{"compound": "SnHgCu2STe3", "space_group": "Cm", "system": "3 GPa", "method": "DFT (r2SCAN)", "remark": "without LO-TO splitting", "maximum zone-center phonon frequency (no LO-TO splitting) [cm-1]": 312}
{"compound": "LaSI", "space_group": "R-3m", "method": "optB88-vdW", "volume per atom [Å³ per atom]": 35.5}
{"compound": "Sn6SiGe5", "space_group": "Cm", "method": "GFN1-xTB (tight binding)", "Voigt–Reuss–Hill shear modulus [GPa]": 24.07, "Young's modulus E in the Hill approximation [GPa]": 64.51, "max. Γ phonon freq. (computed cell) [cm-1]": 381.0, "E_mix (ref. SnGe and SnSi, both Imm2) [meV/atom]": -33.48, "Voigt-Reuss-Hill Poisson ratio ν_VRH": 0.340, "Vickers hardness predicted by an empirical model [GPa]": 3.634}
{"compound": "CaPtNiSi2 (calcium platinum nickel silicide)", "space_group": "I-4m2", "method": "optPBE-vdW", "ΔH_f [eV atom⁻¹]": -0.75}
{"compound": "M-type lutetium tantalate", "system": "-1.6% equibiaxial strain in (001)", "method": "DFT-PBEsol", "strain-induced change in total energy [meV/atom]": 5.172, "mean in-plane stress σ_∥ (positive = tensile) [GPa]": -4.530}
{"compound": "Hg2Mg2Te3Se", "space_group": "Fmm2", "method": "B3LYP+SOC", "volume per atom [Å³ per atom]": 34.1}
{"compound": "Ga4PAsSb2", "space_group": "Pmm2", "method": "DFT (r2SCAN)", "calculated energy band gap [eV]": 0.38}
{"compound": "chalcopyrite-type zinc tin antimonide", "system": "+1.5% (110) biaxial strain, out-of-plane dimension fixed", "method": "GAM", "wavenumber of the lowest-lying optical phonon at the Brillouin zone centre (negative if imaginary) [cm-1]": 50.62}
{"compound": "AlGa3N3P", "space_group": "Cm", "method": "DFT (r2SCAN)", "max. Γ phonon freq. (computed cell) [cm-1]": 606.3, "E_mix (ref. Ga4N3P and Al4N3P, both Cm) [meV/atom]": -4.174}
{"compound": "Ta3WAs4", "space_group": "C2", "method": "PET-OMAD-S (machine-learned potential)", "Voigt–Reuss–Hill shear modulus [GPa]": 93.37, "Young's modulus E in the Hill approximation [GPa]": 240.4, "Voigt-Reuss-Hill Poisson ratio ν_VRH": 0.287, "longitudinal sound velocity v_l (polycrystalline) [km/s]": 4.958, "transverse wave speed c_T in a polycrystalline solid [km/s]": 2.709, "θ_D^el [K]": 351.6}
{"compound": "AlAgSiSe4", "space_group": "I-4", "method": "PBEsol+D3(BJ)", "harmonic mean of the directional hole effective masses [mₑ]": 0.846}
{"compound": "V-Rh compound V8Rh", "space_group": "I4/mmm", "system": "[001] axis strained uniaxially by +2.4%", "method": "MS-PBEl", "density of states within about 0.2 eV of the Fermi energy [states/eV per atom]": 1.087}
{"compound": "Na2SnCd2Te4 (sodium tin cadmium telluride)", "space_group": "C2/m", "method": "DFT (r2SCAN)", "wavenumber of the lowest-lying optical phonon at the Brillouin zone centre (negative if imaginary) [cm-1]": -44.29, "mean clamped-ion dielectric constant": 8.198, "n_∞ (orientational average)": 2.863}
{"compound": "In2LiSbTe2", "space_group": "I-4m2", "system": "+1.5% (110) biaxial strain, out-of-plane dimension fixed", "method": "hybrid DFT (HSE06)", "calculated energy band gap [eV]": 1.02}
{"compound": "Mg-Ga compound MgGa3", "space_group": "Pm-3m", "method": "hybrid DFT (HSE06)", "calculated energy band gap [eV]": 0.00}
{"compound": "CaInGaTe4 (calcium indium gallium telluride)", "space_group": "I-4", "method": "TASK", "harmonic mean of the directional hole effective masses [mₑ]": 0.505}
{"compound": "Ti-Ir-Rh-Pt compound TiIrRhPt", "space_group": "Pmmm", "system": "[100] axis strained uniaxially by +3%", "method": "DFT (r2SCAN)", "volume per atom [Å³ per atom]": 14.5}
{"compound": "Ru-Ga compound Ru5Ga", "space_group": "Cmmm", "system": "using the Fe5Ga cell parameters", "method": "DFT (r2SCAN)", "density of states within about 0.2 eV of the Fermi energy [states/eV per atom]": 0.957}
{"compound": "IrSb3", "space_group": "Im-3", "system": "-2.4% biaxial strain in the (111) plane", "method": "DFT (r2SCAN)", "strain-induced change in total energy [meV/atom]": 19.95, "mean in-plane stress σ_∥ (positive = tensile) [GPa]": -5.423}
{"compound": "W-Mo compound WMo2", "space_group": "Fmmm", "method": "hybrid DFT (HSE06)", "density of states within about 0.4 eV of the Fermi energy [states/eV per atom]": 0.420, "max. Γ phonon freq. (computed cell) [cm-1]": 293.0}
{"compound": "quaternary Heusler SnNiCoMn", "system": "-1% equibiaxial strain in (001)", "method": "HISS", "density of states within about 0.2 eV of the Fermi energy [states/eV per atom]": 0.166, "near-E_F spin polarization [%]": 36.12, "maximum site-projected spin moment [Bohr magnetons]": 4.245, "strain-induced change in total energy [meV/atom]": 1.209, "mean in-plane stress σ_∥ (positive = tensile) [GPa]": -1.676}
{"compound": "CdScS2 (cadmium scandium sulfide)", "space_group": "R-3m", "system": "using the MgScS2 cell parameters", "method": "DFT (r2SCAN)", "mean nearest-neighbour distance [angstrom]": 2.585, "average nearest-neighbor distance at the 6-coordinate Cd site [angstrom]": 2.651}
{"compound": "NaZr2BiTe2 (sodium zirconium bismuth telluride)", "space_group": "R-3m", "method": "HISS", "density of states within about 0.2 eV of the Fermi energy [states/eV per atom]": 0.289}
{"compound": "Fr2CaCl4 (francium calcium chloride)", "space_group": "I4/mmm", "method": "DFT (r2SCAN)", "remark": "doubtful", "harmonic mean of the directional hole effective masses [mₑ]": 3.120}